{"compound": "elementary step *CH2N → *CH2 + *N over Sc/Si-terminated ScSi(010) (lattice parameters ordered c < a < b)", "method": "rev-vdW-DF2", "C-N separation at the saddle point for the dissociating bond [Å]": 2.04, "magnitude of the imaginary vibrational wavenumber at the saddle point, slab kept rigid [cm⁻¹]": 616, "net atomic Bader charges summed over the adsorbate in the transition state [e]": -2.35, "zero-point energy correction to the forward activation energy [eV]": -0.08}
{"compound": "the reaction iPr-amd* → CH3CH(CH3)NCCH3* + CH3CH(CH3)N* on Ni/Si-terminated NiSi(010) (axes b < a < c)", "system": "iPr-amd: N,N'-diisopropylacetamidinate", "method": "rev-vdW-DF2", "C-N separation at the saddle point for the dissociating bond [Å]": 2.13, "magnitude of the imaginary vibrational wavenumber at the saddle point, slab kept rigid [cm⁻¹]": 173, "net atomic Bader charges summed over the adsorbate in the transition state [e]": -1.97, "zero-point energy correction to the forward activation energy [eV]": -0.09}
{"compound": "reaction CNH* → NH* + C* on Al/Cu-terminated θ-CuAl2(101)", "method": "rev-vdW-DF2", "C-N separation at the saddle point for the dissociating bond [Å]": 2.12, "magnitude of the imaginary vibrational wavenumber at the saddle point, slab kept rigid [cm⁻¹]": 345, "net atomic Bader charges summed over the adsorbate in the transition state [e]": -3.11, "zero-point energy correction to the forward activation energy [eV]": -0.05}